Simulation summary

When Ba6Sr2MgCa3 [Imm2] (+0.75% uniaxial strain along [100]) is calculated with PET-MAD-S 1.6 (machine-learned potential), the lowest optical phonon frequency at Γ (imaginary shown as negative) is 22.20 cm-1.